Computed values

1. Cr1 Fe3 Nb2 (space group P63/mmc), (10-10) face, 8.3 Å slab: MACE-MPA-0 (machine-learned potential) surface energy γ 2.48 J/m^2
2. Cr2 N1 Rh1 (space group R3m), (11-20) face, 4.0 Å slab: HSE06 (remark: doubtful: it includes the strain energy of another functional's geometry) surface energy γ 2.35 J/m^2
3. AgBGeO4 (space group I-4), (100) surface, 9.7 Å film: PBEsol surface energy γ 1.22 J/m^2
4. Ga1 La2 Te1 (space group Cmcm), (001) face, 17.4 Å slab: PBEsol surface energy γ 0.92 J/m^2
5. Ir1 Nb1 (space group Pmma), (100) face, 20.5 Å slab: r2SCAN+SOC (remark: doubtful: it includes the strain energy of another functional's geometry) surface energy γ 2.26 J/m^2
6. RbAu2AsS4 (space group I222), (100) surface, 9.3 Å film: PBEsol surface energy γ 0.28 J/m^2
7. CoPdNi5 (space group R3m), (11-20) surface, 6.3 Å film: EAM (force field) surface energy γ 1.91 J/m^2
8. La6 Ru1 Sn2 (space group P-62m), (10-10) face, 7.3 Å slab: r2SCAN surface energy γ 0.91 J/m^2
9. As1 Cu2 Ga1 Se4 (space group I-42m), (100) face, 8.5 Å slab: PBEsol surface energy γ 0.54 J/m^2
10. H1 N1 Sr1 (space group I4mm), (100) face, 9.4 Å slab: PBEsol surface energy γ 0.84 J/m^2
11. BaAuGe (space group P-6m2), (11-20) surface, 6.7 Å film: HSE06 (remark: doubtful: it includes the strain energy of another functional's geometry) surface energy γ 0.70 J/m^2
12. CmCl3 (space group P63/m), (0001) face, 4.1 Å slab: r2SCAN+SOC (remark: doubtful: it includes the strain energy of another functional's geometry) surface energy γ 0.10 J/m^2